Q: What does r2SCAN meta-GGA give for GdSn₂ (Cmcm)?
A: The dNN(Sn–Sn) is 2.96 Å and the dNN(Gd–Sn) is 3.18 Å.

Q: What does r2SCAN meta-GGA give for Co₄PdSe₈ (F4̄3m)?
A: The dNN(Co–Se) is 2.34 Å and the dNN(Pd–Se) is 2.41 Å.

Q: What does r2SCAN meta-GGA give for SrNi6Sn6 (Immm)?
A: The dNN(Ni–Sn) is 2.64 Å, the dNN(Sn–Sn) is 2.80 Å and the dNN(Sr–Sn) is 2.94 Å.

Task: estimate the r2SCAN meta-GGA result for UAs (Pm-3m).
Answer: dNN(U–As) 3.07 Å

Q: What does r2SCAN meta-GGA give for Ca₂CuRuO₆ (P2₁/c)?
A: The dNN(Ru–O) is 1.94 Å, the dNN(Cu–O) is 1.99 Å and the dNN(Ca–O) is 2.29 Å.

Task: estimate the r2SCAN meta-GGA result for MgTiIrPt (I4̄m2).
Answer: dNN(Mg–Ir) 2.71 Å, dNN(Mg–Pt) 2.71 Å and dNN(Ti–Ir) 2.71 Å

Q: What does r2SCAN meta-GGA give for Y₂MgIr₃Ga₄ (P4̄m2)?
A: The dNN(Ir–Ga) is 2.48 Å, the dNN(Mg–Ga) is 2.59 Å and the dNN(Y–Ir) is 3.06 Å.

Task: estimate the r2SCAN meta-GGA result for Ag₄ZnGa₇ (P3̄m1).
Answer: dNN(Zn–Ga) 2.68 Å, dNN(Ga–Ga) 2.76 Å and dNN(Ag–Ga) 2.77 Å

Q: What does r2SCAN meta-GGA give for Mg₃Cu₄P₄ (Immm)?
A: The dNN(Cu–P) is 2.32 Å and the dNN(Mg–P) is 2.70 Å.

Q: What does r2SCAN meta-GGA give for K₂NaH₂Cl (P4/mmm)?
A: The dNN(Na–H) is 2.16 Å, the dNN(K–H) is 2.77 Å and the dNN(Na–Cl) is 3.40 Å.

Q: What does r2SCAN meta-GGA give for Sr₃In₃Ga₂ (Cmcm)?
A: The dNN(In–Ga) is 2.83 Å, the dNN(Sr–Ga) is 3.38 Å and the dNN(Sr–In) is 3.38 Å.

Q: What does r2SCAN meta-GGA give for Ag2Zn2Ga7 (C2/c)?
A: The dNN(Ga–Ga) is 2.54 Å, the dNN(Zn–Ga) is 2.60 Å and the dNN(Ag–Zn) is 2.63 Å.

Q: What does r2SCAN+rVV10 give for YbY2Se4 (Pnma)?
A: The dNN(Y–Se) is 2.83 Å and the dNN(Yb–Se) is 2.94 Å.

Task: estimate the r2SCAN meta-GGA result for Y₆Pd₂In (Immm).
Answer: dNN(Y–Pd) 2.76 Å and dNN(Y–In) 3.13 Å

Task: estimate the r2SCAN+rVV10 result for NaCdAcBr₆ (P3̄1c).
Answer: dNN(Cd–Br) 2.79 Å, dNN(Na–Br) 2.97 Å and dNN(Ac–Br) 3.04 Å

Task: estimate the r2SCAN+U result for GaCrSnO6 (P42nm).
Answer: dNN(Cr–O) 1.85 Å, dNN(Ga–O) 1.96 Å and dNN(Sn–O) 2.02 Å